CuAlTe2 in I-42d, Re atom occupying an Al lattice site (ReAl), 1 out of 8 by BLYP -> substitution energy E_sub 4.3 eV
ordered CuAlS0.5Te1.5 in C2, Sb atom occupying a S lattice site (SbS), 1 out of 4 by HSE06 (remark: doubtful: it includes the strain energy of another functional's geometry) -> substitution energy E_sub 2.4 eV
YCuAs2 in C2/m, Sb atom occupying an As lattice site (SbAs) (4-fold site), 1 out of 16 by PBEsol (remark: doubtful: the cells may differ in a second way, such as a distortion that only some of them made, so their differences needn't come from the stated change) -> substitution energy E_sub 0.8 eV
full-Heusler FeCo2Ga, Sn atom occupying a Co lattice site (SnCo), 1 out of 16 by BEEF-vdW (remark: doubtful: it includes the strain energy of another functional's geometry) -> substitution energy E_sub 2.4 eV